According to TASK on r²SCAN geometries, In-site-doped In2O3 (Ia-3) with [As]/([As] + [In]) = 3.12% (9.5×10²⁰ cm⁻³) (uncharged dopants in a regular array, each next to 6 oxygen atoms, r2SCAN lattice as before doping, point symmetry 1 at the dopant, SOC ignored) (remark: not checked against measurements; another form is close in energy, and other methods may prefer it; one dopant per cell can't show mixed charge states) has a number of free carriers per dopant in the host's bands of 0.00. According to HSE06 on r²SCAN+rVV10 geometries, HfS2 (P-3m1) with P on 2.08% of the S sites (6.2×10²⁰ cm⁻³) (bulk layered material, ordered neutral dopants, lattice constants fixed at pristine r2SCAN+rVV10 values, SOC neglected) (remark: not checked against measurements; one dopant per cell can't show mixed charge states) has a number of free carriers per dopant in the host's bands of 0.00. According to TASK on r²SCAN+rVV10 geometries, 2H-MoTe2 (P63/mmc) with Si on 2.08% of the Te sites (5.4×10²⁰ cm⁻³) (bulk layered crystal, periodic array of neutral dopants, at the undoped r2SCAN+rVV10 lattice, no spin-orbit coupling) (remark: not checked against measurements; one dopant per cell can't show mixed charge states) has a number of free carriers per dopant in the host's bands of 0.00. At the r²SCAN level, Ia-3 In2O3 containing 1.9×10²¹ S atoms/cm³ in place of 4.17% of the O atoms (periodic dopants in charge state q = 0, undoped lattice parameters from r2SCAN, w/o SOC) (remark: not checked against measurements) shows a number of free carriers per dopant in the host's bands of 0.00. According to HSE06 on r²SCAN geometries, InGaZnO4 (R3m) with Pb on 25% of the Zn sites (3.1×10²¹ cm⁻³) (crystal with Ga and Zn in separate layers, periodic array of neutral dopants, at the undoped r2SCAN lattice, site symmetry m, no spin-orbit coupling) (remark: not checked against measurements; the host is distorted throughout the cell; one dopant per cell can't show mixed charge states) has a number of free carriers per dopant in the host's bands of 0.00. At the TASK on r²SCAN geometries level, Zn2SnO4 (P4122) with Ti on 6.25% of the Sn sites (7.7×10²⁰ cm⁻³) (periodic array of neutral dopants, at the undoped r2SCAN lattice, no spin-orbit coupling) (remark: not checked against measurements) shows a number of free carriers per dopant in the host's bands of 0.00. At the TASK on r²SCAN geometries level, rutile GeO2:Zr (P42/mnm) with Zr_Ge on 2.08% of Ge sites, 7.5×10²⁰ cm⁻³ (periodic dopants in charge state q = 0, undoped lattice parameters from r2SCAN, w/o SOC) (remark: not checked against measurements) shows a number of free carriers per dopant in the host's bands of 0.00. At the r²SCAN on r²SCAN+rVV10 geometries level, F-substituted 2H-MoSe2 (P63/mmc, 2.08% of Se replaced, N_F = 6.7×10²⁰ cm⁻³) (bulk, supercell with neutral dopants, fixed undoped r2SCAN+rVV10 lattice, Wyckoff site symmetry m, spin-orbit coupling omitted) (remark: not checked against measurements; another form is close in energy, and other methods may prefer it; one dopant per cell can't show mixed charge states) shows a number of free carriers per dopant in the host's bands of 0.00. According to TASK on r²SCAN geometries, beryllium-doped 4H-SiC (P6_3mc) containing 3.0×10²¹ cm⁻³ of substitutional Be_C (6.25% of that sublattice) (charge-neutral periodic doping, quasicubic site bonded to 4 silicon atoms, cell fixed to the undoped r2SCAN lattice, dopant site symmetry 3m, no spin-orbit interaction) (remark: not checked against measurements; another form is close in energy, and other methods may prefer it; one dopant per cell can't show mixed charge states) has a number of free carriers per dopant in the host's bands of 0.00. According to TASK on r²SCAN geometries, MgZnO2 in space group Pmc2₁ doped to 2.6×10²¹ cm⁻³ with Ge on the Mg sublattice (12.5% of sites) (chemically ordered alloy, periodic neutral impurities, r2SCAN lattice of the undoped host, spin-orbit coupling neglected) (remark: not checked against measurements; the host is distorted throughout the cell; one dopant per cell can't show mixed charge states) has a number of free carriers per dopant in the host's bands of 0.00. At the r²SCAN on r²SCAN+rVV10 geometries level, Te-substituted 2H-WS2 (P63/mmc, 2.08% of S replaced, N_Te = 7.7×10²⁰ cm⁻³) (bulk layered material, ordered neutral dopants, lattice constants fixed at pristine r2SCAN+rVV10 values, SOC neglected) (remark: not checked against measurements) shows a number of free carriers per dopant in the host's bands of 0.00. At the r²SCAN level, As-doped GaN (P63mc, 1.39% of N sites substituted, 6.1×10²⁰ cm⁻³) (periodic dopants in charge state q = 0, undoped lattice parameters from r2SCAN, w/o SOC) (remark: not checked against measurements) shows a number of free carriers per dopant in the host's bands of 0.00. At the TASK on r²SCAN geometries level, Be-substituted 4H-SiC (P63mc, dopant concentration 7.6×10²⁰ cm⁻³, 1.56% of C positions) (charge-neutral periodic doping, quasicubic site bonded to 4 silicon atoms, cell fixed to the undoped r2SCAN lattice, dopant site symmetry 3m, no spin-orbit interaction) (remark: not checked against measurements; another form is close in energy, and other methods may prefer it; one dopant per cell can't show mixed charge states) shows a number of free carriers per dopant in the host's bands of 0.00. According to TASK on r²SCAN+rVV10 geometries, 2H-MoS2:Se (P63/mmc, 6.25% S-site substitution, [Se] = 2.3×10²¹ cm⁻³) (bulk layered material, ordered neutral dopants, lattice constants fixed at pristine r2SCAN+rVV10 values, SOC neglected) (remark: not checked against measurements) has a number of free carriers per dopant in the host's bands of 0.00. At the TASK on r²SCAN+rVV10 geometries level, C-substituted 2H-WS2 (P63/mmc, 2.08% of S replaced, N_C = 7.7×10²⁰ cm⁻³) (bulk layered material, ordered neutral dopants, lattice constants fixed at pristine r2SCAN+rVV10 values, SOC neglected) (remark: not checked against measurements; one dopant per cell can't show mixed charge states) shows a number of free carriers per dopant in the host's bands of 0.00. At the LAK on r²SCAN geometries level, AlSb (space group F-43m) doped with 2.7×10²⁰ cm⁻³ C occupying 1.56% of the Al sublattice (neutral dopant repeated periodically, cell clamped at the dopant-free r2SCAN+rVV10 lattice, SO coupling ignored) (remark: not checked against measurements; one dopant per cell can't show mixed charge states) shows a number of free carriers per dopant in the host's bands of 0.00.